Calculated properties

r2SCAN+U+rVV10 predicts that monoclinic Cl8 Fe2 Li1 Rb1 (C2/m) has a n(Rb 4p) per atom summed over filled states of 6.0, an occupied Rb 4p band centre relative to the VBM of -8.61 eV, a n(Fe 3d) per atom summed over filled states of 5.8, an occupied Fe 3d band centre relative to the VBM of -5.27 eV, a n(Cl 3p) per atom summed over filled states of 5.6 and an occupied Cl 3p band centre relative to the VBM of -1.43 eV.
r2SCAN+U predicts that monoclinic Ba1 Cr3 Cs1 F12 (C2/c) has a n(F 2p) per atom summed over filled states of 5.7 and an occupied F 2p band centre relative to the VBM of -3.69 eV.
r2SCAN+rVV10 gives Ca6Sb2PS (P21/c) a n(Sb 5s) per atom summed over filled states of 1.8, a DOS-weighted average of E − E$_{F}$ over occupied Sb 5s states of -9.54 eV, a n(Sb 5p) per atom summed over filled states of 4.9, a DOS-weighted average of E − E$_{F}$ over occupied Sb 5p states of -2.61 eV, a n(P 3p) per atom summed over filled states of 5.0 and a DOS-weighted average of E − E$_{F}$ over occupied P 3p states of -2.75 eV.
DFT (r2SCAN) gives orthorhombic Ba2 Ga3 Pd1 (Fmmm) a n(Ba 5p) per atom summed over filled states of 6.0, a DOS-weighted average of E − E$_{F}$ over occupied Ba 5p states of -13.76 eV, a n(Pd 4d) per atom summed over filled states of 9.5, a DOS-weighted average of E − E$_{F}$ over occupied Pd 4d states of -2.84 eV, a n(Ga 4s) per atom summed over filled states of 1.3 and a DOS-weighted average of E − E$_{F}$ over occupied Ga 4s states of -6.18 eV.
DFT (r2SCAN) gives cubic Cd1 Na2 Pb1 (F$\bar{4}$3m) a n(Cd 4d) per atom summed over filled states of 10, a DOS-weighted average of E − E$_{F}$ over occupied Cd 4d states of -9.40 eV, a n(Pb 6s) per atom summed over filled states of 1.8, a DOS-weighted average of E − E$_{F}$ over occupied Pb 6s states of -8.88 eV, a n(Pb 6p) per atom summed over filled states of 3.9 and a DOS-weighted average of E − E$_{F}$ over occupied Pb 6p states of -2.14 eV.
DFT (r2SCAN) predicts that orthorhombic As1 N1 Ti3 (Cmcm) has a n(Ti 3d) per atom summed over filled states of 2.8, a DOS-weighted average of E − E$_{F}$ over occupied Ti 3d states of -2.36 eV, a n(As 4s) per atom summed over filled states of 1.5, a DOS-weighted average of E − E$_{F}$ over occupied As 4s states of -12.41 eV, a n(As 4p) per atom summed over filled states of 3.8 and a DOS-weighted average of E − E$_{F}$ over occupied As 4p states of -4.49 eV.
DFT (r2SCAN) gives tetragonal Ag1 Au1 Ba1 Mg2 (I4mm) a n(Ba 5p) per atom summed over filled states of 6.0, a DOS-weighted average of E − E$_{F}$ over occupied Ba 5p states of -13.93 eV, a n(Ag 4d) per atom summed over filled states of 9.9, a DOS-weighted average of E − E$_{F}$ over occupied Ag 4d states of -5.17 eV, a n(Au 5d) per atom summed over filled states of 9.8 and a DOS-weighted average of E − E$_{F}$ over occupied Au 5d states of -4.83 eV.
DFT (r2SCAN) predicts that triclinic K4 O4 Sn1 (P$\bar{1}$) has a n(K 3p) per atom summed over filled states of 6.0, an occupied K 3p band centre relative to the VBM of -12.08 eV, a n(Sn 5s) per atom summed over filled states of 0.9, an occupied Sn 5s band centre relative to the VBM of -7.12 eV, a n(Sn 5p) per atom summed over filled states of 1.0 and an occupied Sn 5p band centre relative to the VBM of -1.99 eV.